Computed values

According to r2SCAN, an unsupported Ø 0.79 nm nanowire with [110] axial orientation, made of TaC (space group Fm3̄m) (14 atoms per repeat, as Ta7C7, in a competing spin state with moments of up to 0.38 μB that sum to 0.93 μB) (remark: not checked against measurements; magnetic here, unlike the bulk, perhaps spuriously; functionals differ widely on its moments; another spin state competes) has a specific ballistic conductance G_b/A along the wire axis at room temperature of 0.521 ×10¹⁵ S/m².
At the PBEsol on rescaled r2SCAN geometries level, an unsupported Ø 0.82 nm nanowire with [0001] axial orientation, made of VSi₂ (space group P6₂22) (27 atoms per repeat, as V9Si18, in a competing spin state with moments of up to 0.58 μB that sum to 0.01 μB) (remark: not checked against measurements; another spin state competes) shows a specific ballistic conductance G_b/A along the wire axis at room temperature of 0.203 ×10¹⁵ S/m².